Calculated properties

At the DFT (r2SCAN) level, monoclinic KO₃PdPr (space group C2/m) shows a band center of the strongest IR absorption of 631 cm-1, an absolute infrared intensity of the most intense band of 1120 km/mol, a total infrared absorption intensity of 3858 km/mol and a maximum polar-mode LO frequency ωLO of 711 cm-1.